DFT results

Crystal & Space group & System & Theory & Remark & Surface energy σ [J m-2] \\
\hline
MgNi4O8 & R-3m & (0001) surface & r²SCAN+U & - & 1.1 \\
B2 ScRh & #221 & (221) surface plane & r²SCAN & - & 2.0 \\
tetragonal ordered MgSn$_{0.5}$Si$_{0.5}$P$_{2}$ & #82 & (102) surface plane & r²SCAN & - & 0.9 \\
rhombohedral ScFeCo$_{2}$ & #166 & (01$\bar{1}$2) surface plane & r²SCAN & - & 2.3 \\
orthorhombic Sc$_{3}$SbTe$_{2}$ & #71 & (105) surface plane & r²SCAN+rVV10 & - & 0.7 \\
SrSn3Te4 & P4/mmm & (111) surface & r²SCAN+rVV10 & - & 0.3 \\
tetragonal Ba$_{4}$InBi$_{4}$ & #137 & (100) surface plane & r²SCAN & - & 0.4 \\
LiSc3O4 & I4/mmm & (001) surface & r²SCAN & - & 1.1 \\
Pd6Te & R-3m & (11-20) surface & r²SCAN & - & 1.2 \\
BaNbS3 & Pm-3m & (211) surface & r²SCAN & - & 0.5 \\
Ti3MoB4 & Pm & (10-1) surface & r²SCAN & - & 3.4 \\
orthorhombic Ta$_{2}$SbO$_{6}$F & #74 & (010) surface plane & r²SCAN & perhaps lowered by a distortion & 0.4 \\
Rh2In5 & C2/m & (40-3) surface & r²SCAN+rVV10 & - & 1.1 \\
tetragonal LuCu$_{4}$Al$_{8}$ & #139 & (111) surface plane & r²SCAN & - & 1.3 \\
tetragonal Al$_{2}$SeS$_{2}$ & #109 & (101) surface plane & r²SCAN+rVV10 & may be polar & 0.7 \\
monoclinic Hg$_{2}$SiF$_{5}$ & #8 & (110) surface plane & r²SCAN+rVV10 & - & 0.4 \\